With r2SCAN+rVV10, we obtain for rhombohedral ZnAlAsSe (R3m, rhombohedral) an adhesion energy per unit area on Ag(001) calculated with r2SCAN+rVV10 of 0.96 J m⁻², an interface energy with Ag(001) (r2SCAN+rVV10) of 1.08 J m⁻² and a ratio of work of adhesion to work of cohesion for the interface with Ag(001) (DFT, r2SCAN+rVV10) of 0.38.
Calculations on trigonal Ba4Te2I3 (P-3m1, trigonal) with r2SCAN+rVV10 yield an adhesion energy per unit area on Ag(001) calculated with r2SCAN+rVV10 of 0.33 J m⁻², an interface energy with Ag(001) (r2SCAN+rVV10) of 1.02 J m⁻² and a ratio of work of adhesion to work of cohesion for the interface with Ag(001) (DFT, r2SCAN+rVV10) of 0.13.
With r2SCAN+rVV10, we obtain for cubic AlAs an adhesion energy per unit area on Ag(001) calculated with r2SCAN+rVV10 of 1.16 J m⁻², an interface energy with Ag(001) (r2SCAN+rVV10) of 1.10 J m⁻² and a ratio of work of adhesion to work of cohesion for the interface with Ag(001) (DFT, r2SCAN+rVV10) of 0.46.
With r2SCAN+rVV10, we obtain for CaI2·2H2O (C2/m) an adhesion energy per unit area on Ag(001) calculated with r2SCAN+rVV10 of 0.41 J m⁻², an interface energy with Ag(001) (r2SCAN+rVV10) of 1.02 J m⁻² and a ratio of work of adhesion to work of cohesion for the interface with Ag(001) (DFT, r2SCAN+rVV10) of 0.16.
With r2SCAN+rVV10, we obtain for BaCuScTe3 (Cmcm) an adhesion energy per unit area on Ag(001) calculated with r2SCAN+rVV10 of 0.76 J m⁻², an interface energy with Ag(001) (r2SCAN+rVV10) of 1.02 J m⁻² and a ratio of work of adhesion to work of cohesion for the interface with Ag(001) (DFT, r2SCAN+rVV10) of 0.30.
With r2SCAN+rVV10, we obtain for LiTiAl6 (P4/mmm) (partner: Ag(001), face: (0 0 1)) an adhesion energy per unit area on Ag(001) calculated with r2SCAN+rVV10 of 2.76 J m⁻² and a ratio of work of adhesion to work of cohesion for the interface with Ag(001) (DFT, r2SCAN+rVV10) of 1.08.
With r2SCAN+rVV10, we obtain for CdZn3Se4 (P-43m) an adhesion energy per unit area on Ag(001) calculated with r2SCAN+rVV10 of 0.91 J m⁻², an interface energy with Ag(001) (r2SCAN+rVV10) of 1.01 J m⁻² and a ratio of work of adhesion to work of cohesion for the interface with Ag(001) (DFT, r2SCAN+rVV10) of 0.36.
Calculations on hexagonal delafossite CuScO2 (partner: Ag(001), face: (0 0 1)) with r2SCAN+rVV10 yield an adhesion energy per unit area on Ag(001) calculated with r2SCAN+rVV10 of 1.90 J m⁻², a ratio of work of adhesion to work of cohesion for the interface with Ag(001) (DFT, r2SCAN+rVV10) of 0.74 and an interface energy with Ag(001) (r2SCAN+rVV10) of 1.22 J m⁻².